Relaxed structures from a DFT study of the reaction CuCl* → Cu* + Cl* on Al-terminated θ-CuAl2(001) precovered with 5.5 Cu per nm²

They can include metastable forms and reference structures, such as a clean host or a free molecule. Learned potentials proposed many of the starting structures, and made any amorphous part.

A slab (64 Al and 32 Cu atoms), relaxed in rev-vdW-DF2 with the first 48 atoms held:
96
Lattice="12.0884 0 0 0 12.0884 0 0 0 22.5" pbc="T T F"
Al 3.979 0.957 6
Al 10.023 0.957 6
Al 0.957 2.065 6
Al 7.001 2.065 6
Al 5.088 3.979 6
Al 11.132 3.979 6
Al 2.065 5.088 6
Al 8.11 5.088 6
Al 3.979 7.001 6
Al 10.023 7.001 6
Al 0.957 8.11 6
Al 7.001 8.11 6
Al 5.088 10.023 6
Al 11.132 10.023 6
Al 2.065 11.132 6
Al 8.11 11.132 6
Cu 0 0 7.218
Cu 6.044 0 7.218
Cu 3.022 3.022 7.218
Cu 9.066 3.022 7.218
Cu 0 6.044 7.218
Cu 6.044 6.044 7.218
Cu 3.022 9.066 7.218
Cu 9.066 9.066 7.218
Al 2.065 0.957 8.435
Al 8.11 0.957 8.435
Al 5.088 2.065 8.435
Al 11.132 2.065 8.435
Al 0.957 3.979 8.435
Al 7.001 3.979 8.435
Al 3.979 5.088 8.435
Al 10.023 5.088 8.435
Al 2.065 7.001 8.435
Al 8.11 7.001 8.435
Al 5.088 8.11 8.435
Al 11.132 8.11 8.435
Al 0.957 10.023 8.435
Al 7.001 10.023 8.435
Al 3.979 11.132 8.435
Al 10.023 11.132 8.435
Cu 0 0 9.653
Cu 6.044 0 9.653
Cu 3.022 3.022 9.653
Cu 9.066 3.022 9.653
Cu 0 6.044 9.653
Cu 6.044 6.044 9.653
Cu 3.022 9.066 9.653
Cu 9.066 9.066 9.653
Al 0.944 2.11 10.728
Al 7.001 2.096 10.71
Al 2.046 11.06 10.747
Al 9.964 0.939 10.777
Al 4.01 0.974 10.829
Al 11.176 4.011 10.813
Al 5.039 4.069 10.764
Al 8.144 5.105 10.79
Al 3.95 7.011 10.833
Al 10.036 7.025 10.807
Al 6.993 8.147 10.758
Al 11.124 9.968 10.809
Al 8.026 11.091 10.839
Al 2.084 5.036 10.852
Al 0.985 8.082 10.86
Al 5.058 10.083 10.935
Cu 11.957 12.025 12.021
Cu 5.975 6.151 12.079
Cu 2.986 9.064 12.101
Cu 5.979 0.106 12.179
Cu 3.123 2.998 12.189
Cu 9.261 3.011 12.213
Cu 0.156 6.054 12.184
Cu 9.071 9.108 12.169
Al 2.132 0.648 12.728
Cu 5.654 2.71 12.719
Cu 8.308 6.773 12.829
Al 10.143 5.169 13.141
Al 11.788 2.529 13.194
Al 11.112 8.049 13.183
Cu 9.944 0.856 13.357
Al 7.426 4.354 13.44
Cu 8.033 11.144 13.351
Al 7.612 1.494 13.482
Al 6.929 8.86 13.477
Al 1.675 4.584 13.616
Al 4.432 4.77 13.605
Al 4.479 7.646 13.634
Al 1.038 10.14 13.586
Al 1.734 7.346 13.666
Al 4.713 10.611 13.681
Al 10.468 10.615 13.688
Al 4.361 1.326 14.182
Cu 0.221 0.276 14.416
Cu 1.875 2.244 14.489
Cu 2.957 9.231 14.705
Al 6.514 6.413 14.767
Cu 2.691 11.707 14.85
